Calculated properties

Calculations on C2H6ClN5 (space group P212121) with r2SCAN+rVV10 yield a DOS effective mass md* of the conduction band of 8.3 mₑ, an effective conduction band density of states (300 K) of 6e+20 cm^-3, a gap to the next-higher conduction band of 0.00 eV, an effective mass of a hole (m*h) of 10 mₑ, a density-of-states mass md* for holes of 9.8 mₑ and an effective density of states in the valence band at room temperature of 7.7e+20 cm^-3.
Calculations on C13H10CdFNO5 (space group P-1, No. 2) with r2SCAN+rVV10 yield a DOS effective mass md* of the conduction band of 9.0 mₑ, an effective conduction band density of states (300 K) of 6.8e+20 cm^-3, a gap to the next-higher conduction band of 0.06 eV, an effective mass of a hole (m*h) of 43 mₑ, a density-of-states mass md* for holes of 14 mₑ and an effective density of states in the valence band at room temperature of 1.3e+21 cm^-3.
Calculations on Tl2ScInF6 (space group R-3, No. 148) with r2SCAN yield a DOS effective mass md* of the conduction band of 2.3 mₑ, an effective conduction band density of states (300 K) of 8.5e+19 cm^-3, a gap to the next-higher conduction band of 0.73 eV, an effective mass of a hole (m*h) of 2.4 mₑ, a density-of-states mass md* for holes of 2.4 mₑ and an effective density of states in the valence band at room temperature of 9.6e+19 cm^-3.
Calculations on BaCa2Si3O9 (space group P-1, No. 2) with r2SCAN yield a DOS effective mass md* of the conduction band of 0.46 mₑ, an effective conduction band density of states (300 K) of 7.8e+18 cm^-3, a gap to the next-higher conduction band of 1.02 eV, an effective mass of a hole (m*h) of 4.2 mₑ, a density-of-states mass md* for holes of 11 mₑ and an effective density of states in the valence band at room temperature of 9.4e+20 cm^-3.
With r2SCAN, we obtain for Sr5Cr2N6 (space group C2/c, No. 15) a DOS effective mass md* of the conduction band of 0.95 mₑ, an effective conduction band density of states (300 K) of 2.3e+19 cm^-3, an energy offset of the next same-spin conduction band of 0.29 eV, an effective mass of a hole (m*h) of 3.6 mₑ, a density-of-states mass md* for holes of 4.2 mₑ and an effective density of states in the valence band at room temperature of 2.2e+20 cm^-3.
Calculations on NaCdVO4 (space group Cmcm, No. 63) with r2SCAN yield a DOS effective mass md* of the conduction band of 2.1 mₑ, an effective conduction band density of states (300 K) of 7.7e+19 cm^-3, a gap to the next-higher conduction band of 0.27 eV, an effective mass of a hole (m*h) of 3.1 mₑ, a density-of-states mass md* for holes of 2.9 mₑ and an effective density of states in the valence band at room temperature of 1.2e+20 cm^-3.
With r2SCAN, we obtain for Li2ThS3 (space group C2/m, No. 12) a DOS effective mass md* of the conduction band of 1.1 mₑ, an effective conduction band density of states (300 K) of 3.1e+19 cm^-3, a gap to the next-higher conduction band of 0.33 eV, an effective mass of a hole (m*h) of 1.3 mₑ, a density-of-states mass md* for holes of 2.7 mₑ and an effective density of states in the valence band at room temperature of 1.1e+20 cm^-3.
With r2SCAN+rVV10, we obtain for Tl3CrS3 (space group P21/m, No. 11) a DOS effective mass md* of the conduction band of 0.51 mₑ, an effective conduction band density of states (300 K) of 9e+18 cm^-3, an energy offset of the next same-spin conduction band of 0.00 eV, an effective mass of a hole (m*h) of 0.42 mₑ, a density-of-states mass md* for holes of 0.62 mₑ and an effective density of states in the valence band at room temperature of 1.2e+19 cm^-3.
Calculations on Rb2TeO4 (space group C2/m) with r2SCAN yield a DOS effective mass md* of the conduction band of 0.60 mₑ, an effective conduction band density of states (300 K) of 1.2e+19 cm^-3, a gap to the next-higher conduction band of 1.05 eV, an effective mass of a hole (m*h) of 9.0 mₑ, a density-of-states mass md* for holes of 6.6 mₑ and an effective density of states in the valence band at room temperature of 4.3e+20 cm^-3.
With r2SCAN, we obtain for Ca4O3F2 (space group C2/m, No. 12) a DOS effective mass md* of the conduction band of 0.57 mₑ, an effective conduction band density of states (300 K) of 1.1e+19 cm^-3, a gap to the next-higher conduction band of 1.05 eV, an effective mass of a hole (m*h) of 2.7 mₑ, a density-of-states mass md* for holes of 5.2 mₑ and an effective density of states in the valence band at room temperature of 3e+20 cm^-3.
Calculations on Bi3O3(PO4) (space group C2/m, No. 12) with r2SCAN yield a DOS effective mass md* of the conduction band of 0.62 mₑ, an effective conduction band density of states (300 K) of 1.2e+19 cm^-3, a gap to the next-higher conduction band of 0.67 eV, an effective mass of a hole (m*h) of 4.2 mₑ, a density-of-states mass md* for holes of 4.8 mₑ and an effective density of states in the valence band at room temperature of 2.6e+20 cm^-3.
With r2SCAN+rVV10, we obtain for Cs2RbNbTe4 (space group I-42m) a DOS effective mass md* of the conduction band of 0.94 mₑ, an effective conduction band density of states (300 K) of 2.3e+19 cm^-3, a gap to the next-higher conduction band of 0.05 eV, an effective mass of a hole (m*h) of 1.1 mₑ, a density-of-states mass md* for holes of 1.8 mₑ and an effective density of states in the valence band at room temperature of 6.1e+19 cm^-3.